First-principles data

ωB97M-V//r²SCAN+rVV10 gives H2 adsorbed on a full inhibitor layer of trichloro(propyl)silane (bound by Si(nPr)Cl3 + H* → SiC3H7Cl2* + HCl; 2.6 per nm²) on a-Si3N4 with 4.3 NH2/nm² and 4.3 NH/nm² (1.16 nm² of surface per supercell) (remark: r2SCAN+rVV10 missed its lab check on layers' densities and losses; one patch of a glass that a learned potential made; the slab has a lower form) an adsorption energy for molecular (undissociated) adsorption, negative if favourable of -0.08 eV.